DFT results

Li2BaTiO4 [I-42m]
functional: PBEsol
directionally averaged hole effective mass (harmonic mean): 1.279 m₀
Voigt–Reuss–Hill shear modulus: 32.73 GPa
Young's modulus E in the Hill approximation: 86.48 GPa
elastic stiffness constant C11: 141.6 GPa
elastic stiffness constant C12: 64.16 GPa

CsSnH [Ama2], +1.5% shear strain between [010] and [100]
functional: HSE06
average distance from each atom to its closest neighbor: 2.166 Å
d_min(H–first shell): 1.798 Å
first-shell H bond distance (max.): 1.798 Å

TaTiMo2P4 [Pmm2, #25]
functional: PBEsol
remark: without LO-TO splitting
top zone-centre optical mode: 426 cm⁻¹

Cu2Sn2As3Sb [C2, #5]
functional: MACE-MPA-0 (machine-learned potential)
formation energy per atom: 0.0 eV/atom